Calculated properties

Ga5P2As2Sb (space group Cm), (010) surface, 6.0 Å film by PBE0@PBE -> theoretical band gap 1.47 eV
In2PBi (space group R3m) by PBE -> ΔE_f -0.03 eV/atom
Hf4TaC5 (hafnium tantalum carbide) (space group #87) by revPBE -> density of electronic states g(E) within roughly 0.4 eV on either side of the Fermi level 0.185 states/eV per atom
InLiO (space group P4/mmm), Mg substituting for Li, under -1.5% of biaxial strain in the (001) plane (on the ordered crystal's own axes), 12.5% Mg by optB88-vdW -> density of electronic states g(E) within roughly 0.4 eV on either side of the Fermi level 0.140 states/eV per atom
Cd2SeS (100) (space group #31), 8.6-Å-thick slab by RPBE -> theoretical minimum direct band gap 1.628 eV
Zr3Fe4Sb2 (zirconium iron antimonide) (space group #157), neutral Zr-on-Fe antisite defect (ZrFe) (9-fold site), 27-atom host supercell, chemical potentials taken from the elemental phases by PBEsol -> energy of formation 1.93 eV
AlInPAs (11-20) (space group #160), 8.2-Å-thick slab by RPBE+D3 -> CBM depth below vacuum 3.82 eV
TaNb2C3 (tantalum niobium carbide) (space group #139), (001) slab, 6.7-Å-thick slab by PBEsol+SOC -> workfunction 3.54 eV
TiPtSi2 (titanium platinum silicide) (space group #31), (100) slab, 8.1-Å-thick slab by optB88-vdW -> workfunction 4.69 eV
PbSnSTe (space group R3m), Ag substituting for Sn, 1 in 7 by PBEsol -> theoretical largest E_g near the Fermi energy 0.231 eV, theoretical HOMO-LUMO gap 0.000 eV
Ga3Al5Te4Se4, 2D sheet by PBEsol (remark: doubtful) -> ionization energy 5.15 eV
Mg4ZnO5 (space group C2/m), Li substituting for Mg (site 1 of 2), 8.33% Li by PBE+D3(BJ) (remark: doubtful: the moment doesn't fit the electron count, so bands are partly filled on this k-mesh) -> theoretical largest E_g near the Fermi energy 3.710 eV, theoretical HOMO-LUMO gap 0.000 eV